First-principles data

CdLuAsS (space group No. 160) by HSE06 → mass density 5.647 g/cm³, mean nearest-neighbour (NN) spacing 2.594 Å, unit cell dimension a 4.357 Å, c-axis length 21.16 Å, average distance from the Lu site to its 4 nearest neighbors 2.670 Å